Simulation summary

## amorphous Ge32Te28Se22S18
DFT (r2SCAN) results
remark: a learned potential made the glass
static dielectric constant: 12.8

## amorphous Ta-Y-Si-O (cation ratio Ta:Y:Si = 59:35:6)
DFT (r2SCAN) results
remark: a learned potential made the glass
static dielectric constant: 18.3